With r2SCAN with a full core hole, we obtain for an O atom (neighbours Ga at 1.87 Å (which has 4 O), Zn at 1.91 Å (3 O), Zn at 2.07 Å (4 O), Zn at 2.10 Å (4 O); 2.84 Å from the defect) at an O vacancy (charge +2; the missing O was bonded to 4 Zn; nearest metals Zn at 1.9 Å, Zn at 2.4 Å, Zn at 2.7 Å, Zn at 2.8 Å and Ga at 3.1 Å) in amorphous Ga-Zn oxide (Ga:Zn = 1:5) (remark: such values missed their lab check; a learned potential made the glass; includes a lasting rearrangement of the glass) an O K-edge absorption onset shift relative to the same atom without the defect of -0.17 eV and an O K-edge XANES centroid shift (same atom, with defect minus without) of 0.29 eV. Calculations on an O atom (of a hydroxyl; neighbours In at 2.21 Å (which has 5 O), In at 2.26 Å (6 O), In at 2.37 Å (6 O); H at 0.966 Å; 0.97 Å from the defect) at interstitial H (charge +1; as a hydroxyl; nearest metals Ga at 2.7 Å, In at 2.8 Å, In at 2.8 Å, In at 2.8 Å and Zn at 2.9 Å) in amorphous 3:1:2 indium-gallium-zinc oxide with LAK with a full core hole on r2SCAN geometries (remark: such values missed their lab check; a learned potential made the glass; includes a lasting rearrangement of the glass) yield an O K-edge absorption onset shift relative to the same atom without the defect of 0.94 eV and an O K-edge XANES centroid shift (same atom, with defect minus without) of 0.97 eV.